Q: What does r²SCAN+D3(BJ) give for monoclinic In6S2Se2Te5 (C2/m, monoclinic) (at the lattice parameters of Sb6S2Se2Te5)?
A: The D(E) averaged from about 0.4 eV below to about 0.4 eV above EF is 0.225 states/eV per atom.

Task: estimate the DFT (PBEsol) result for VAu2 (Cmcm).
Answer: D(E) averaged from about 0.4 eV below to about 0.4 eV above EF 0.934 states/eV per atom and maximum spin magnetic moment on a single atom 1.859 Bohr magnetons

Task: estimate the DFT (PBEsol) result for orthorhombic NiCo5ZrGe6 (Cmm2, orthorhombic) (-2% biaxial strain parallel to (010)).
Answer: D(E) averaged from about 0.4 eV below to about 0.4 eV above EF 0.697 states/eV per atom, spin polarization near the Fermi level 0.54 %, maximum spin magnetic moment on a single atom 0.167 Bohr magnetons and mean biaxial stress (tension positive) -8.982 GPa

Task: estimate the mTASK result for hexagonal Al3Ru6Y2B (P-6m2, hexagonal).
Answer: D(E) averaged from about 0.4 eV below to about 0.4 eV above EF 0.891 states/eV per atom